Computed values

## Sr₈AuN₄ [R3̄m, no. 166], under +1.2% shear between [112̄0] and [0001]
DFT-PBEsol results
computed band gap: 0.00 eV

## AgGaCl3Br [P1]
DFT-HSE06 results
computed band gap: 4.58 eV

## Cu₂MnSbS₄ [Fmm2, no. 42], 120° spiral magnetic order
WC results
computed band gap: 0.00 eV

## ScPd₂ [Fd3̄m, no. 227]
DFT-HSE06 results
computed band gap: 0.00 eV

## MnPt₃ [P4/mmm, no. 123]
PBEsol+SOC results
remark: not the ground state
computed band gap: 0.00 eV

## AcCd₂BiO₆ [R3, no. 146], -3.6% equibiaxial strain in (0001)
DFT-r2SCAN results
computed band gap: 1.29 eV

## Li2SrAsP [I4mm]
vdW-DF-C09 results
computed band gap: 0.00 eV

## PbCdS₂ [P3m1, no. 156], cell parameters taken from PbCdSe₂
DFT (LDA) results
remark: doubtful: a control may not isolate what it is meant to, or may not be quite as described
computed band gap: 1.21 eV